{"formula": "BaSeS3", "sg": "P21/m", "case": "(001) surface, 6.8 Å film", "xc": "PBE+D3(BJ)", "electron affinity (EA) [eV]": 3.47}
{"formula": "SnBiSbTe4", "sg": "R3m", "case": "sheet, 2L", "xc": "rev-vdW-DF2", "remark": "doubtful", "electron affinity (EA) [eV]": 4.60}
{"formula": "Sn3Se4S2", "case": "sheet", "xc": "GGA-PBE", "electron affinity (EA) [eV]": 5.13}
{"formula": "Al2B2As3Sb", "sg": "Cm", "case": "(010) surface, 7.4 Å film", "xc": "PBEsol+D3(BJ)", "electron affinity (EA) [eV]": 4.40}
{"formula": "MgY2C2 (11-20) surface", "sg": "P-6m2", "case": "film 7.5 angstroms in thickness", "xc": "r²SCAN", "electron affinity (EA) [eV]": 2.66}
{"formula": "InTaS2Se2", "sg": "Pm", "case": "sheet, 2L", "xc": "vdW-DF-cx", "remark": "doubtful: the smearing may have much effect on the result", "electron affinity (EA) [eV]": 5.71}
{"formula": "As4S3Se3", "case": "neutral V(S) (site 2 of 3) in a sheet, 30 atoms/cell", "xc": "PBE+D3(BJ)", "remark": "doubtful", "electron affinity (EA) [eV]": 4.32}
{"formula": "MoWSe4", "case": "Cr substituting for W in a sheet, 25% Cr", "xc": "r²SCAN", "remark": "doubtful", "electron affinity (EA) [eV]": 4.09}
{"formula": "ScBi2SbTe6", "sg": "Cm", "case": "sheet, 1L", "xc": "PBE+D3(BJ)", "remark": "doubtful", "electron affinity (EA) [eV]": 3.92}
{"formula": "indium mononitride (11-20) surface", "case": "film 9.0 angstroms in thickness", "observed": "InN (P63mc): electron affinity 5.8 eV (approximate)", "xc": "LAK", "electron affinity (EA) [eV]": 4.91}
{"formula": "Li5Cl3Br2 (11-20) surface", "sg": "R-3m", "case": "film 7.2 angstroms in thickness", "xc": "GGA-PBE", "electron affinity (EA) [eV]": 1.82}
{"formula": "SnS2", "case": "Se substituting for S in a sheet, 1 in 24", "xc": "HSE06+D3(BJ)", "electron affinity (EA) [eV]": 5.03}
{"formula": "rock-salt lead monoselenide (0 0 1) surface", "sg": "Fm-3m", "case": "film 12.5 angstroms in thickness", "observed": "PbSe (Fm-3m): electron affinity 4.2 eV", "xc": "GGA-PBE", "electron affinity (EA) [eV]": 3.49}
{"formula": "CuPt-ordered InAlP2 (11-20) surface", "case": "film 6.0 angstroms in thickness", "xc": "GGA-PBEsol", "electron affinity (EA) [eV]": 4.94}
{"formula": "tetradymite-type Sb2SeTe2", "case": "sheet, 2L", "xc": "HSE", "electron affinity (EA) [eV]": 4.31}
{"formula": "alpha-PbO2-type titanium(IV) oxide (1 0 0) surface", "case": "film 9.0 angstroms in thickness", "observed": "TiO2 (phase not stated): electron affinity 4.1 eV", "xc": "GGA-PBE", "electron affinity (EA) [eV]": 5.41}